Simulation summary

- amorphous Si0.5K0.29P0.21O1.67: r2SCAN+rVV10 (remark: a learned potential made the glass; this method failed its lab check; its conductivities tend to be low) κAF at 600 K 0.670 W/(m K)
- amorphous Al0.47Si0.21Hf0.19Ti0.13O1.765: r2SCAN+rVV10 (remark: a learned potential made the glass; this method failed its lab check; its conductivities tend to be low) κAF at 100 K 0.395 W/(m K), κAF at 150 K 0.591 W/(m K), κAF at 200 K 0.741 W/(m K), κAF at 250 K 0.852 W/(m K), κAF at 400 K 1.04 W/(m K), κAF at 500 K 1.11 W/(m K)
- amorphous Si48C24B17N11 at 2.721 g/cm³: r2SCAN+rVV10 (remark: a learned potential made the glass; this method failed its lab check; its conductivities tend to be low) κAF at 100 K 0.466 W/(m K), κAF at 150 K 0.708 W/(m K), κAF at 200 K 0.872 W/(m K), κAF at 250 K 0.983 W/(m K), κAF at 400 K 1.15 W/(m K), κAF at 500 K 1.20 W/(m K)
- amorphous Al42Mg24Hf22Y12 oxide: r2SCAN+rVV10 (remark: a learned potential made the glass; this method failed its lab check; its conductivities tend to be low) κAF at 600 K 1.21 W/(m K)
- amorphous Hf0.75Ta0.2La0.05O2.075: r2SCAN+rVV10 (remark: a learned potential made the glass; this method failed its lab check; its conductivities tend to be low) κAF at 100 K 0.399 W/(m K), κAF at 150 K 0.548 W/(m K), κAF at 200 K 0.663 W/(m K), κAF at 250 K 0.749 W/(m K), κAF at 400 K 0.889 W/(m K), κAF at 500 K 0.933 W/(m K)
- amorphous Sb19As12Te38Se31: r2SCAN+rVV10 (remark: a learned potential made the glass; this method failed its lab check; its conductivities tend to be low) κAF at 600 K 0.146 W/(m K)
- amorphous Si0.63Li0.25Na0.12O1.445: r2SCAN+rVV10 (remark: a learned potential made the glass; this method failed its lab check; its conductivities tend to be low) κAF at 600 K 1.11 W/(m K)
- amorphous Zr0.57Al0.33Hf0.1O1.835: r2SCAN+rVV10 (remark: a learned potential made the glass; this method failed its lab check; its conductivities tend to be low) κAF at 600 K 1.22 W/(m K)
- amorphous Ge23S39Sb38: r2SCAN+rVV10 (remark: a learned potential made the glass; this method failed its lab check; its conductivities tend to be low) κAF at 600 K 0.175 W/(m K)
- amorphous As7In14Se60Si19: r2SCAN+rVV10 (remark: a learned potential made the glass; this method failed its lab check; its conductivities tend to be low) κAF at 600 K 0.152 W/(m K)
- amorphous Ge21Se29Te50: r2SCAN+rVV10 (remark: a learned potential made the glass; this method failed its lab check; its conductivities tend to be low) κAF at 600 K 0.127 W/(m K)
- amorphous Zr0.54Al0.23Sc0.23O1.77: r2SCAN+rVV10 (remark: a learned potential made the glass; this method failed its lab check; its conductivities tend to be low) κAF at 600 K 1.33 W/(m K)
- amorphous Si–C–H (21 at.% Si, 72 at.% C and 7 at.% H, 1.979 g/cm3): r2SCAN+rVV10 (remark: a learned potential made the glass; this method failed its lab check; its conductivities tend to be low) κAF at 600 K 1.27 W/(m K)
- amorphous Bi63Pb24Zn13 oxide: r2SCAN+rVV10 (remark: a learned potential made the glass; the cells have voids; this method failed its lab check; its conductivities tend to be low) κAF at 100 K 0.227 W/(m K), κAF at 150 K 0.289 W/(m K), κAF at 200 K 0.335 W/(m K), κAF at 250 K 0.366 W/(m K), κAF at 400 K 0.414 W/(m K), κAF at 500 K 0.427 W/(m K)
- amorphous Si0.5B0.3P0.2O1.95: r2SCAN+rVV10 (remark: a learned potential made the glass; this method failed its lab check; its conductivities tend to be low) κAF at 100 K 0.394 W/(m K), κAF at 150 K 0.540 W/(m K), κAF at 200 K 0.646 W/(m K), κAF at 250 K 0.725 W/(m K), κAF at 400 K 0.874 W/(m K), κAF at 500 K 0.932 W/(m K)
- amorphous As20Ga15Ge9Te56: r2SCAN+rVV10 (remark: a learned potential made the glass; this method failed its lab check; its conductivities tend to be low) κAF at 100 K 0.123 W/(m K), κAF at 150 K 0.128 W/(m K), κAF at 200 K 0.131 W/(m K), κAF at 250 K 0.132 W/(m K), κAF at 400 K 0.133 W/(m K), κAF at 500 K 0.133 W/(m K)